First-principles data

Within scalar-relativistic PBE0, the Sc + Zr system (two neutral atoms in free space) (lowest-energy state found, with respect to the isolated atoms) (remark: not checked against measurements) is found to have an interatomic potential at 0.6 Å of 847.9 eV, an interatomic potential at 0.7 Å of 514.0 eV, an interatomic potential at 0.8 Å of 314.8 eV, an interatomic potential at 0.9 Å of 193.4 eV, an interatomic potential at 1 Å of 122.9 eV and an interatomic potential at 1.1 Å of 78.54 eV. O diffusion into the Ni/Si-terminated NiSi(111) surface (axes b < a < c, 1.3 O atoms/nm², from its most stable site on the surface to that up to 2.15 Å deep) was studied in rev-vdW-DF2 (remark: not checked against measurements; the saddle leads to a state with a displaced host atom), where its overall electronic energy barrier (w/o ZPVE) equals 3.53 eV. the aqueous cleavage of the Si-N bond of Si(NH2)2F-NHSiH3 (a cluster model of silicon nitride) by F⁻ (6 further explicit waters, etchant at 1 mol/L, an alternative to the lowest path found, associative path) was studied in PBE0-D3(BJ)/SMD//B3LYP-D4 (remark: this method missed its lab check; ωB97M-V's Si-N barriers are far below those from measured etch rates), where its Gibbs free energy barrier at 25 °C (largest rise from the reactants or any preceding minimum) equals 64.0 kJ mol⁻¹. tetragonal (P42/nmc) HfO2 doped with 37.5 at.% Sn (cation basis) (no applied stress, one SQS realization with cell contents Hf20Sn12O64) was studied in r2SCAN (remark: not checked against measurements; the tetragonal cell is distorted, and is tetragonal only on average), where its smallest pseudocubic lattice constant equals 5.044 angstrom, its intermediate pseudo-cubic cell parameter equals 5.091 angstrom and its largest of the three pseudocubic cell lengths equals 5.318 angstrom. Within LDA, (N, F) co-doped SrTiO3 perovskite (1 N and 1 F on O sites per 8 f.u.) (lowest-energy config. found, stress = 0, SG P1, pseudocubic a ≤ b ≤ c) (remark: the same calculation in PBEsol on the r2SCAN+rVV10 structure missed its lab check; its symmetry isn't settled) is found to have an ε_∞ along a of 6.22, a clamped-ion permittivity along the b axis of 6.22 and an optical dielectric constant along the c axis of 6.19. the gas-phase dissociative ionization e⁻ + YCl2(NEtMe) → YCl2⁺ + NEtMe + 2 e⁻ was studied in ωB97M-V//ωB97X-D3(BJ) (remark: not checked against measurements), where its thermochemical reaction threshold ΔE(0 K) equals 10.36 eV. Within ωB97M-V//ωB97X-D3(BJ), the gas-phase dissociation BCl(OEt) → BCl + OEt (remark: not checked against measurements; a structure keeps a stray imaginary mode) is found to have a 0 K bond dissociation energy of 3.99 eV. Al on N's site in wurtzite AlN (P63mc) (in its lowest form at each charge) was studied in r2SCAN (remark: not checked against measurements), where its relaxation volume in charge state 0 equals 20.4 Å³, its biaxial strain coefficient of the formation energy, (001) plane, tensile strain positive, charge state q = 0 equals -317 meV/% and its slope of defect formation energy vs. axial tensile strain, uniaxial stress in the [100] direction, q = 0 equals -113 meV/%. the gas-phase dissociation AsCl2(OtBu)⁻ → AsCl2⁻ + OtBu was studied in ωB97M-V//ωB97X-D3(BJ) (remark: not checked against measurements; a ground state's spin is unsure), where its 0 K dissociation energy equals 2.81 eV. Si–O bond cleavage in Si(OSiH3)2(OH)-OSiH3 (a cluster model of SiO2) by aqueous NH2OH attacking through its O atom (associative pathway, 3 additional explicit waters, etchant concentration 1 mol/L) was studied in LC-ωPBE-D3(BJ)/SMD//B3LYP-D4 (remark: this method missed its lab check; in ωB97M-V/SMD it lies below a neighboring minimum, so is no barrier from that side), where its ΔG of TS2 vs. separated reactants (H transfer, 25 °C) equals 86.9 kJ mol⁻¹ and its Gibbs free energy of TS3 (Si-O bond cleavage) relative to the separated reactants at 25 °C equals 88.0 kJ mol⁻¹. Within transition-state theory on optB88-vdW//r²SCAN+rVV10, the reaction [C4H10O3P]* + HfCp(NMe2)3 → NMe2* + [C4H10O3P]Hf(C5H5)(NMe2)2* (HfCp(NMe2)3 = (cyclopentadienyl)tris(dimethylamido)hafnium) at a full inhibitor layer of butylphosphonic acid (bound by BuPO3H2 → PC4H10O3* + ½ H2; 5.4 per nm²) on Cu (111), bare (1.48 nm² supercell, gas pressure 10 Pa) (remark: not checked against measurements; a higher saddle may lie on the way; a product has no bond to the surface, and might desorb; a surface atom is drawn up, over an unknown barrier; an inhibitor lifts off the surface, over an unknown barrier; from a constrained structure, not a true saddle; the product can fall back, so it assumes a further step that takes 1 s; the true top may be higher; with estimated vibrations) is found to have a log10 of the net turnover frequency in s⁻¹ at 150 °C, neglecting competing reactions of -12.6, a log10 of the net turnover frequency in s⁻¹ at 250 °C, neglecting competing reactions of -13.2 and a log10 of the net turnover frequency in s⁻¹ at 350 °C, neglecting competing reactions of -13.6. H2O adsorbed on a full inhibitor layer of bis(dimethylamino)dimethylsilane (bound by SiMe2(NMe2)2 + H* → SiC4H12N* + C2H7N; 2.1 per nm²) on a-SiO2 slab with 4.1 surface OH per nm² (simulation cell cross-section 1.45 nm²) was studied in HSE06-D3(BJ)//r²SCAN+rVV10 (remark: r2SCAN+rVV10 missed its lab check on layers' densities and losses; one patch of a glass that a learned potential made; the slab has a lower form), where its molecular adsorption energy (negative if bound) equals -0.59 eV. A Ga atom (bonded to 5 O; 3.93 Å from the defect) at an O vacancy (charge 0; the missing O was bonded to 3 Ga; nearest metals Ga at 1.4 Å, Ga at 1.5 Å, Ga at 2.1 Å, Ga at 3.2 Å and Ga at 3.3 Å) in amorphous GaZnO_x (Ga/Zn = 5/1) was studied in HSE06 on r²SCAN geometries (remark: such values missed their lab check; a learned potential made the glass), where its ⁷¹Ga quadrupolar coupling constant C_Q equals 13.6 MHz. Within r²SCAN ΔSCF on r²SCAN+rVV10 geometries, a Si atom (in C9H24NO3Si, which has no bond to the surface; bonded to 3 O and C) of reacted (3-aminopropyl)triethoxysilane (turned into C9H24NO3Si (with H from the slab, with no bond to the surface)) on Ru(0001) surface with a monolayer of hydrogen adsorbed at fcc hollow sites (adsorption density 0.63 nm⁻²) (remark: not checked against measurements; other products may be lower; the hole is probably overscreened in this small cell) is found to have a core-level Si 2p3/2 binding-energy shift (relative to Si bonded to 3 O and C in gaseous APTES, after adding the adsorbate-free surface's work function) of 0.80 eV and a final-state (screening) part of the Si 2p3/2 shift (relative to Si bonded to 3 O and C in gaseous APTES, after adding the adsorbate-free surface's work function) of -1.11 eV. Within RPBE//rev-vdW-DF2, the reaction Rh(C2H4)2(Cp)* + O* → Rh(C2H4)2* + cyclo[CH(O)CHCHCHCH]* on Rh(211) (remark: the barrier may be far too high, as the path may not begin at the reactant's lowest pose; only an estimate, as no saddle converged) is found to have an activation energy relative to the separately adsorbed reactants of 0.54 eV. the dissociation of Ni(CH3NC(CH2)NCH3)* into Ni* and CH3NC(CH2)NCH3* on Si-terminated NiSi2(111) was studied in harmonic transition-state theory on optB88-vdW//rev-vdW-DF2 (remark: the same calculation in rev-vdW-DF2 missed its lab check on barriers), where its base-10 logarithm of the forward reaction rate constant in s⁻¹ at 200 °C equals 3.9, its base-10 logarithm of the forward reaction rate constant in s⁻¹ at 300 °C equals 5.4, its base-10 logarithm of the forward reaction rate constant in s⁻¹ at 400 °C equals 6.5 and its log10 of the reverse rate coefficient in s⁻¹ per surface site at 300 °C, for unit coverages of the reacting species equals 2.9. The reaction Cl* + H* → HCl(g) (recombinative desorption) at the two atoms of one dimer (Si-Cl and Si-H) on otherwise clean Si(001) 2×1 surface with one P atom in the nearest equivalent outermost-layer site not bonded to the site (periodic surface cell, 2.36 nm²) was studied in RPBE//r²SCAN+rVV10 (remark: r2SCAN+rVV10 missed its lab check on barriers; no saddle was found), where its forward activation energy equals 2.38 eV. Within HISS, a Se vacancy with added O near the interface of amorphous HfO2 on monolayer WSe2 (1.6 Å from interface 1, on the WSe2 monolayer side) (remark: one site in one model; not checked against measurements) is found to have a passivation reaction energy (negative if exothermic) exchanging atoms with O2 molecules (Fermi level at mid-gap of monolayer WSe2) of -4.48 eV and a passivation reaction energy (negative if exothermic) from H2O, releasing H2 (Fermi level at mid-gap of monolayer WSe2) of -1.72 eV. Within ωB97M-V/SMD//B3LYP-D4 with 12 explicit outer waters, C2H8N2 binding to [Fe(H2O)6]³⁺ in water (giving [Fe(C2H9N2)(OH)(H2O)4]³⁺ + H2O) (ligand, in any protonation state: ethylenediamine) (remark: this method missed its lab check; the method's mean absolute error on like measurements is 1.8 log units; a structure keeps a stray imaginary mode) is found to have a log K for binding at 25 °C of 9.6 and a standard reaction free energy ΔG° at 25 °C of -54.6 kJ mol⁻¹. Within HSE06 on r²SCAN geometries, a Ga atom (bonded to 4 O; 3.35 Å from the defect) at an O vacancy (charge 0; the missing O was bonded to 2 In and 1 Ga; nearest metals Ga at 1.4 Å, In at 1.7 Å, In at 2.3 Å, Ga at 3.3 Å and Zn at 3.8 Å) in low-density a-InGaZnO4 (ρ = 4.75 g/cm³) (remark: such values missed their lab check; a learned potential made the glass) is found to have a ⁷¹Ga quadrupolar coupling constant C_Q of 13.3 MHz. gaseous BF(NH2)⁺ (singlet, cation of: amidofluoroboron) was studied in ωB97X-D3(BJ), where its internuclear separation R(B–F) equals 1.243 angstrom, its internuclear separation R(B–N) equals 1.325 angstrom and its F–B–N angle equals 180 degrees. Within HSE06-D3(BJ)//r²SCAN+rVV10, the reaction [CH3O3S]* + MoCl5 → Cl* + [CH3O3S]MoCl4 at a full inhibitor layer of methanesulfonic acid (bound by MeSO3H + NH2* → CH3SO3* + NH3; 3.4 per nm²) on a-Si3N4 with an areal density of 4.3 per nm² for NH2 and 4.3 per nm² for NH (simulation cell cross-section 1.16 nm²) (remark: not checked against measurements; its edge-sharing tetrahedra may be unusually reactive; one patch of a glass that a learned potential made; the slab has a lower form) is found to have a TS energy relative to separated reactants of 1.43 eV, an activation barrier from the adsorbed state of 2.32 eV, a ΔE_rxn (separated reactants → adsorbed products) of -0.34 eV and a reaction energy including product desorption, relative to the separated reactants of 0.69 eV. Within DD-PBE0 on HSE06 geometries, a pair made of Fe at an interstitial site and a substitutional Al impurity in Si (charge +1, spin 2, about Cs symmetry, nucleus: Si with 4 Si at 2.36 to 2.41 Å and 1 Fe at 2.73 Å, 2.73 Å from the atom with the most spin) (remark: the isotropic part lacks core polarization) is found to have a ²⁹Si isotropic hf coupling (A_xx + A_yy + A_zz)/3 of -5.10 MHz and an anisotropic ²⁹Si hyperfine constant b (A∥ = a + 2b) of -1.39 MHz. the Co + Br system (two neutral atoms in free space) (lowest-energy state found, separate α and β spatial orbitals) was studied in scalar-relativistic MP2 (remark: unlike r2SCAN's), where its difference between the numbers of majority- and minority-spin electrons at 1 Å equals 0.00.